Calculated properties

| Compound | Space group | System | Functional | Remark | Result |
|---|---|---|---|---|---|
| CaMg2PAs | P3m1 | - | DD-RSH-CAM | - | theoretical widest gap near the Fermi level 2.113 eV; theoretical gap between filled and empty levels 2.113 eV |
| Ni₅InTe | P4/mmm | neutral nickel vacancy defect (12-fold site), 28-site supercell, all Δμ = 0 relative to the elemental phases | r²SCAN | - | defect formation energy 0.6 eV |
| Ti₈In | I4/mmm | - | PBEsol | - | density of states within about 0.2 eV of the Fermi level 1.219 states/eV per atom; shear modulus (Hill average) 48.73 GPa; Young's modulus (Hill average) 128.1 GPa; elastic constant C11 191.7 GPa; elastic constant C12 60.22 GPa; elastic constant C13 100.2 GPa |
| Ir₂Si | Pnma | cobalt on the silicon site, substituted fraction x = 1/8 | r²SCAN+rVV10 | doubtful: it includes the strain energy of another functional's geometry | substitution energy 2.2 eV |
| Ta₃W₅C₃N₅ | Pm | neutral nitrogen vacancy defect (site 4 of 5), periodic cell with 32 atoms | HSE06 | - | density of states within about 0.4 eV of the Fermi level 0.300 states/eV per atom |
| CaZnIn2N2 | Imma | - | PBEsol | - | energy of formation -0.1 eV per atom |
| (11-20) ordered Cd₀.₅Zn₀.₅Se surface | R3m | 6.2 Å thick layer | r²SCAN | - | surface energy 0.4 J/m² |
| (110) Au₃AgCu₂ surface | P4/mmm | 8.0 Å thick layer | BEEF-vdW | - | theoretical band gap 0.0 eV |
| HfNi₂Si₂ | I4/mmm | - | r²SCAN+rVV10+SOC | - | density of states within about 0.4 eV of the Fermi level 0.539 states/eV per atom |
| (001) Nb₃Ga₂C surface | P4₁32 | 3.5 Å thick layer | WC | - | work function 3.9 eV |
| (110) Nb₃Ru₄Al surface | P4/mmm | 6.5 Å thick layer | PBEsol | - | surface energy 2.4 J/m² |
| Ni₄AuGa₃ | P4/mmm | neutral nickel vacancy defect, periodic cell with 32 atoms | r²SCAN | - | mean outward shift of the defect site's first shell of neighbours -0.025 Å; largest shift of a host atom 0.135 Å |
| YInBi₂ | - | (110)-oriented slab, thickness ~9 Å, Lu replacing the outermost Y atoms | LDA | doubtful | density of states within about 0.2 eV of the Fermi level 0.508 states/eV per atom |
| (100) Ba₂TaAs₃ surface | Cmcm | 19.2 Å thick layer | HISS | - | theoretical band gap 0.0 eV |
| (010) lithium monophosphide surface | P2₁/c | 12.3 Å thick layer | HSE06 | doubtful: it includes the strain energy of another functional's geometry | surface energy 0.8 J/m² |
| CrTe₂I | C2/m | neutral chromium vacancy defect, 24-site supercell, all Δμ = 0 relative to the elemental phases | r²SCAN+D3(BJ) | doubtful | defect formation energy 2.6 eV |